Simulation summary

CHGNet 0.3.0 (machine-learned potential) gives ordered PbMgS1.75Se0.25 (space group Cm) (+1% biaxial strain in the (100) plane, other dimensions held) (remark: doubtful: it relaxed to a cell whose proportions differ from the given one's by over 8%) an elastic strain energy of 0.947 meV atom⁻¹ and a mean biaxial stress (tension positive) of 0.567 GPa.

PET-OMat-S (machine-learned potential) gives HfZr5N6 (space group P-6m2) (+2.4% biaxial strain in the (11-20) plane, other dimensions held) an elastic strain energy of 23.04 meV atom⁻¹ and a mean biaxial stress (tension positive) of 12.13 GPa.

DFT (PBEsol) predicts that YAlO3 (space group Imma) (-0.75% uniaxial strain along [001]) has an elastic strain energy of 0.691 meV atom⁻¹ and a uniaxial stress (tension positive) of -2.757 GPa.

DFT (PBE) predicts that NiPt3Pd2Au2 (space group Fmm2) (+2.25% biaxial strain in the (010) plane, other dimensions held) (remark: doubtful) has an elastic strain energy of 20.03 meV atom⁻¹.